DFT results

the nickel iridium antimonide NiIrSb6 [No. 12] was studied in r2SCAN+rVV10, where its electrons per atom (filled shells, Ni 3d) equals 8.9, its band centre from the Fermi level (filled shells, Ni 3d) equals -2.84 eV, its electrons per atom (filled shells, Ir 5d) equals 8.2, its band centre from the Fermi level (filled shells, Ir 5d) equals -3.61 eV, its electrons per atom (filled shells, Sb 5s) equals 1.7 and its band centre from the Fermi level (filled shells, Sb 5s) equals -9.91 eV.

Within r2SCAN+rVV10, the lanthanum tin telluride La4SnTe3 [No. 139] is found to have an electrons per atom (filled shells, Sn 5p) of 3.0, a band centre from the Fermi level (filled shells, Sn 5p) of -1.54 eV, an electrons per atom (filled shells, Te 5s) of 1.6, a band centre from the Fermi level (filled shells, Te 5s) of -12.12 eV, an electrons per atom (filled shells, Te 5p) of 4.4 and a band centre from the Fermi level (filled shells, Te 5p) of -3.86 eV.